Calculated properties

crystal, case, functional, remark, "intrinsic coercive field from the maximum slope of the switching path, forward [MV/cm]", backward intrinsic coercive field (maximum-slope estimate from the switching path) [MV/cm]
polar orthorhombic (Pca21) ZrO2 with Sc on 6.25% of the cation sites and H on 3.12% of the anion sites, "zero stress, single Zr30Sc2O62H2 SQS cell, homogeneous polarization switching with polar and spacer layers interchanged", r²SCAN+rVV10, this method missed its lab check; another path to the same state is lower; real films switch at far lower fields, 16.9, 13.9
polar orthorhombic (Pca21) HfO2 with Al on 6.25% of the cation sites and H on 3.12% of the anion sites, "zero stress, single Hf30Al2O62H2 SQS, homogeneous polarization switching via Pbcm, O ions crossing the cation planes", r²SCAN, the same calculation in r2SCAN+rVV10 missed its lab check; real films switch at far lower fields, 19.1, 17.4
polar orthorhombic (Pca21) Hf0.5Zr0.5O2 with Ge on 6.25% of the cation sites and Ce on 6.25% of the cation sites, "stress-free, one quasi-random Hf14Zr14Ge2Ce2O64 cell, uniform polarization reversal through the tetragonal structure", LDA, the same calculation in r2SCAN+rVV10 missed its lab check; probably an upper bound; real films switch at far lower fields, 10.9, 13.6
polar o-phase (Pca21) ZrO2 containing uncompensated O vacancies at a site concentration of 3.12%, "(111) orientation, -2% equibiaxial strain, Zr32O62 simulation cell, homogeneous switching through the tetragonal (T) phase", PBEsol, the same calculation in r2SCAN+rVV10 missed its lab check; real films switch at far lower fields, 9.0, 10.6
calcium-doped wurtzite ZnO (8.33% of cation sites), "biaxially strained (+1%) (0001) film, single Zn44Ca4O48 SQS, coherent polarization reversal through the layered hexagonal phase", r²SCAN, the same calculation in r2SCAN+rVV10 missed its lab check; real films switch at far lower fields, 21.4, 21.4
polar Pca2₁ Hf0.5Zr0.5O2 with cation-site fractions of 6.25% Al and 6.25% Ta, "Hf14Zr14Al2Ta2O64 SQS (one configuration), (001) film strained biaxially by 0%, collective polarization reversal, o-t-o path", r²SCAN, the same calculation in r2SCAN+rVV10 missed its lab check; the tetragonal structure is distorted; real films switch at far lower fields, 9.5, 10.8
ZrO2 in the polar orthorhombic Pca2_1 structure with Se substituted on 1.56% of the anion sites, "stress: 0, cell: Zr32O63Se, polarization switching: homogeneous, path: via tetragonal", LDA, the same calculation in r2SCAN+rVV10 missed its lab check; the tetragonal structure is distorted; real films switch at far lower fields, 12.7, 12.9
polar orthorhombic (Pca21) HfO2 with Sc on 6.25% of the cation sites and H on 3.12% of the anion sites, "zero stress, single Hf30Sc2O62H2 SQS cell, homogeneous polarization switching with polar and spacer layers interchanged", PBEsol, the same calculation in r2SCAN+rVV10 missed its lab check; another path to the same state is lower; real films switch at far lower fields, 18.1, 15.4
ZrO2 in the polar orthorhombic Pca2_1 structure with Se substituted on 3.12% of the anion sites, "stress: 0, cell: Zr32O62Se2, polarization switching: homogeneous, path: via tetragonal", LDA, "the same calculation in r2SCAN+rVV10 missed its lab check; the tetragonal structure is no minimum here, so the path may pass by others; real films switch at far lower fields", 13.9, 14.1
Nd-substituted polar orthorhombic ZrO2 with Nd on 6.25% of cation sites and 1.56% of the O sites vacant to compensate it, "Zr30Nd2O63 SQS (one configuration), (001) film strained biaxially by +2%, collective polarization reversal, anions crossing the cation planes, Pbcm-mediated", LDA, the same calculation in r2SCAN+rVV10 missed its lab check; real films switch at far lower fields, 14.1, 13.6
polar orthorhombic (Pca21) ZrO2 with Sc on 3.12% of the cation sites and H on 1.56% of the anion sites, "stress-free, one quasi-random Zr31ScO63H cell, uniform polarization reversal with oxygen crossing the cation planes, through Pbcm", r²SCAN, the same calculation in r2SCAN+rVV10 missed its lab check; real films switch at far lower fields, 14.2, 14.3
o-HfO2 (Pca21) with 6.25 cation % Sr filled layer by layer into adjacent cation planes stacked along [001] and compensating vacancies at 3.12% of the O positions, "Hf30Sr2O62 cell, zero applied stress, homogeneous P reversal with polar → spacer and spacer → polar layer transformation", r²SCAN+rVV10, this method missed its lab check; real films switch at far lower fields, 11.6, 10.1
wurtzite AlN with Mg on 8.33% of the cation sites and Zr on 8.33% of the cation sites, "(0001) film at +3% biaxial strain, one quasi-random Al40Mg4Zr4N48 cell, uniform polarization reversal through the layered hexagonal structure", LDA, the same calculation in r2SCAN+rVV10 missed its lab check; real films switch at far lower fields, 12.9, 13.0
"wurtzite AlN doped with Hf (6.25% of cation sites), charge-compensated by cation vacancies (2.08% of cation sites)", "biaxially strained (-3%) (0001) film, single Al44Hf3N48 SQS, coherent polarization reversal through the layered hexagonal phase", PBEsol, the same calculation in r2SCAN+rVV10 missed its lab check; real films switch at far lower fields, 41.5, 41.5
Ca-substituted polar orthorhombic HfO2 with Ca on 6.25% of cation sites and 3.12% of the O sites vacant to compensate it, "(001) layer under equibiaxial strain of -2%, one Hf30Ca2O62 special quasi-random cell, domain-wall-free switching with interchange of spacer and polar sublayers", r²SCAN+rVV10, this method missed its lab check; real films switch at far lower fields, 12.0, 6.2
wurtzite-structure GaN containing 8.33 at.% calcium and 8.33 at.% titanium relative to total cations, "biaxially strained (-2%) (0001) film, single Ga40Ca4Ti4N48 SQS, coherent polarization reversal through the layered hexagonal phase", LDA, the same calculation in r2SCAN+rVV10 missed its lab check; real films switch at far lower fields, 44.6, 44.8